FeW3(110) slab (Fm-3m), slab thickness = 4.4 Å
functional: rVV10
electronic density of states near the Fermi level (within about 0.2 eV): 1.219 states/eV per atom
spin polarization near the Fermi level: 20.87 %
max. atomic spin moment m_s: 1.407 μB

Ti2Nb5Mo (I4/mmm), (100) surface, 9.1 Å film
functional: PBEsol
electronic density of states near the Fermi level (within about 0.2 eV): 1.391 states/eV per atom

Sc3Pd7(100) slab (C2/m), slab thickness = 7.0 Å
functional: WC
remark: doubtful
electronic density of states near the Fermi level (within about 0.2 eV): 0.485 states/eV per atom

Sc2Ni2Zn, film, in (010) orientation,, thickness ≈ 8 Å, indices referred to the ordered cell, Ir substituted for the outermost Ni
functional: PBEsol
electronic density of states near the Fermi level (within about 0.2 eV): 0.685 states/eV per atom

Ti8Si (I4/mmm), (100) surface, 4.3 Å film
functional: N12
electronic density of states near the Fermi level (within about 0.2 eV): 1.520 states/eV per atom

Pd2Au(001) slab (C2/c), slab thickness = 11.6 Å
functional: r2SCAN
electronic density of states near the Fermi level (within about 0.2 eV): 1.661 states/eV per atom

Ti4Co5Ag(110) slab (P4/mmm), slab thickness = 6.3 Å
functional: r2SCAN+rVV10
electronic density of states near the Fermi level (within about 0.2 eV): 0.788 states/eV per atom

HfTa3WC5 (I4mm)
functional: HSE12s
electronic density of states near the Fermi level (within about 0.2 eV): 0.275 states/eV per atom

CrRu2Zn(110) slab (P4/mmm), slab thickness = 8.1 Å
functional: r2SCAN
electronic density of states near the Fermi level (within about 0.2 eV): 0.868 states/eV per atom

Y3Ni2Si2(100) slab (Immm), slab thickness = 8.0 Å
functional: HSE06
electronic density of states near the Fermi level (within about 0.2 eV): 0.561 states/eV per atom

MnAsSe(001) slab (P2_1/c), slab thickness = 10.7 Å
functional: PBEsol
electronic density of states near the Fermi level (within about 0.2 eV): 0.498 states/eV per atom
spin polarization near the Fermi level: -35.94 %
max. atomic spin moment m_s: 2.434 μB

Rh (R-3m), (0001) surface, 6.5 Å film
functional: rev-vdW-DF2
electronic density of states near the Fermi level (within about 0.2 eV): 1.639 states/eV per atom